rhombohedral MgTiSn(PO₄)₃ in R3c, #161 | r2SCAN+U | elastic modulus c11 234 GPa | elastic modulus c12 116 GPa | elastic modulus c13 83.5 GPa | elastic modulus c33 171 GPa | elastic modulus c44 51.1 GPa | elastic modulus c14 -1.7 GPa
rhombohedral NaCa₃RuO₆ in R-3c, #167 | DFT-r2SCAN | elastic modulus c11 185 GPa | elastic modulus c12 84.6 GPa | elastic modulus c13 64.0 GPa | elastic modulus c33 222 GPa | elastic modulus c44 72.4 GPa | elastic modulus c14 5.1 GPa
K3NpMo2O10 in P-1 | DFT-r2SCAN | elastic modulus c24 7.8 GPa | elastic modulus c25 1.9 GPa | elastic modulus c26 -5.1 GPa | elastic modulus c34 5.6 GPa | elastic modulus c35 -1.0 GPa | elastic modulus c36 0.3 GPa
monoclinic BaZrS₃ in C2/m, #12 | r2SCAN+rVV10 | elastic modulus c11 75.1 GPa | elastic modulus c12 25.4 GPa | elastic modulus c13 19.0 GPa | elastic modulus c22 83.7 GPa | elastic modulus c23 19.6 GPa | elastic modulus c33 144 GPa